Computed values

crystal; case; method; remark; reaction energy with each species adsorbed separately [eV]
surface step CH3CH2C(O)CCHC* + O* → CH3CHC(O)CCHC* + OH* on the (110) face of molybdenum; -; r2SCAN+rVV10//rev-vdW-DF2; not checked against measurements; 0.94
the reaction NH2* → NH* + H* on Ru(0001) precovered with 5.9 NH per nm²; 1.02 nm² cell; RPBE//rev-vdW-DF2; "not checked against measurements; the layer rearranges into a lower form than its reference"; -0.34